Computed values

RhNiP [F4̄3m] by DFT-PBEsol (remark: without LO-TO splitting) => highest optical phonon frequency at Γ 355 1/cm
ScCo2Sn [Fm-3m], at 5 GPa by DFT-HSE06 (remark: doubtful) => minimum optical phonon frequency ω_min at the Γ point (imaginary modes negative) 161.7 1/cm
NiZn₂Si [I4̄m2], in the NiCu₂Si lattice by DFT-PBEsol => mean nearest-neighbour (NN) spacing 2.486 Å, average Zn-site bond length (12 nearest neighbors) 2.502 Å
Mg₂Be₄SeS₅ [P1] by DFT-PBEsol => polycrystalline longitudinal elastic wave velocity v_l 6.999 km/s, transverse wave speed c_T in a polycrystalline solid 3.809 km/s, Debye temperature Θ_D from the average sound velocity 491.1 K